At the DFT-r2SCAN level, Ta2TiW4 [R-3m, no. 166] shows a ρ_calc of 16.52 g/cm^3, an average nearest-neighbour interatomic distance of 2.733 Å, a unit-cell parameter a of 4.554 Å, a lattice constant c of 19.22 Å and a Ti-site bond length averaged over the 8 nearest neighbours of 2.776 Å. According to DFT-PBEsol, Al3Mo4Pt [Fmm2, no. 42] has a lowest zone-center optical phonon frequency (negative if imaginary) of -38.70 cm⁻¹.